{"compound": "ScSbSe2Te", "system": "sheet", "method": "revPBE", "remark": "doubtful", "electron affinity χ [eV]": 4.07}
{"compound": "germanium(IV) selenide (GeSe2)", "system": "nanosheet, strained +3.2% along both in-plane axes", "method": "PBE+D3(BJ)", "electron affinity χ [eV]": 5.80}
{"compound": "PtSe2", "system": "sheet", "method": "PW91", "electron affinity χ [eV]": 4.37}
{"compound": "PtZrSn2S4Se4", "system": "nanosheet", "method": "r2SCAN", "electron affinity χ [eV]": 5.38}
{"compound": "HAlO2", "system": "nanosheet, +2.4% in-plane uniaxial strain perpendicular to the shortest lattice vector", "method": "revPBE", "electron affinity χ [eV]": 1.10}
{"compound": "SnGeSb4Te8", "system": "sheet, +1.6% uniaxial strain in its plane, at right angles to a shortest lattice vector, other dimensions held", "method": "PBE", "remark": "doubtful", "electron affinity χ [eV]": 5.03}
{"compound": "germanium monoselenide (GeSe)", "system": "nanosheet, strained +1.5% along both in-plane axes", "method": "PBE", "electron affinity χ [eV]": 3.77}
{"compound": "BiSbSeTe2", "system": "nanosheet, uniaxial strain of -3% parallel to the shortest primitive vector", "method": "PBE", "electron affinity χ [eV]": 4.22}
{"compound": "ordered Bi2S1.5Se1.5", "system": "nanosheet", "method": "LDA", "electron affinity χ [eV]": 5.59}
{"compound": "Bi3SbTe6", "system": "nanosheet, strained -1.5% along both in-plane axes", "method": "HSE06", "electron affinity χ [eV]": 3.96}
{"compound": "BiAsSTe2", "system": "nanosheet", "method": "PBE", "remark": "doubtful", "electron affinity χ [eV]": 4.28}
{"compound": "Ge2PtS3Se3", "system": "nanosheet, strained +2% along both in-plane axes", "method": "r2SCAN", "remark": "doubtful", "electron affinity χ [eV]": 5.09}
{"compound": "Sn3SeS5", "system": "sheet", "method": "PBE", "remark": "doubtful", "electron affinity χ [eV]": 5.07}
{"compound": "ordered In0.5Ga0.5S", "system": "nanosheet, lattice fixed to that of InGaSe2", "method": "r²SCAN+D4", "remark": "doubtful", "electron affinity χ [eV]": 4.88}
{"compound": "ordered SbOCl0.5Br0.5", "system": "nanosheet, ΔL/L0 = +4.8% along the in-plane direction orthogonal to a shortest lattice vector, other dimensions clamped", "method": "LDA", "electron affinity χ [eV]": 5.42}
{"compound": "ordered InTe0.5Se0.5", "system": "nanosheet, strained +2% along both in-plane axes", "method": "HSE06", "electron affinity χ [eV]": 3.65}
{"compound": "Sn2HfSSe5", "system": "nanosheet, ε = +1% along the shortest lattice translation, zero transverse strain", "method": "HSE06@PBE", "remark": "doubtful", "electron affinity χ [eV]": 5.45}
{"compound": "SbAsN2", "system": "nanosheet, strained +2.25% along both in-plane axes", "method": "HSE06@PBE", "electron affinity χ [eV]": 2.82}
{"compound": "Ge2PBr", "system": "sheet", "method": "LDA", "electron affinity χ [eV]": 4.56}
{"compound": "AgInI2", "system": "sheet", "method": "PBE+D3(BJ)", "electron affinity χ [eV]": 3.46}
{"compound": "ordered TiNCl0.5Br0.5", "system": "nanosheet, lattice fixed to that of Zr2N2ClBr", "method": "HSE06", "remark": "doubtful", "electron affinity χ [eV]": 5.58}
{"compound": "InS", "system": "sheet", "method": "LDA", "electron affinity χ [eV]": 4.67}
{"compound": "HfSnS4", "system": "sheet", "method": "LDA", "electron affinity χ [eV]": 6.61}
{"compound": "arsenic(III) iodide (AsI3)", "system": "nanosheet", "method": "HSE06", "electron affinity χ [eV]": 3.95}
{"compound": "molybdenum(IV) telluride (MoTe2)", "system": "nanosheet", "method": "PBE", "electron affinity χ [eV]": 3.78}
{"compound": "stannous oxide (SnO)", "system": "nanosheet", "method": "HSE06", "electron affinity χ [eV]": 2.10}
{"compound": "copper tungsten sulfide (Cu2WS4)", "system": "nanosheet, strained +2% along both in-plane axes", "method": "PBEsol", "electron affinity χ [eV]": 4.18}
{"compound": "BiSbTe3", "system": "sheet", "method": "r2SCAN", "electron affinity χ [eV]": 4.39}
{"compound": "LiAlI4", "system": "sheet, on the lattice of LiFeI4", "method": "LDA", "electron affinity χ [eV]": 4.51}
{"compound": "MoTiWS6", "system": "nanosheet, ΔL/L0 = +1% along the in-plane direction orthogonal to a shortest lattice vector, other dimensions clamped", "method": "optB86b-vdW", "electron affinity χ [eV]": 5.99}
{"compound": "HfSSe", "system": "nanosheet, ε = +3.2% along the shortest lattice translation, zero transverse strain", "method": "r2SCAN", "remark": "doubtful", "electron affinity χ [eV]": 4.85}
{"compound": "SnSe", "system": "sheet", "method": "HSEsol", "electron affinity χ [eV]": 3.38}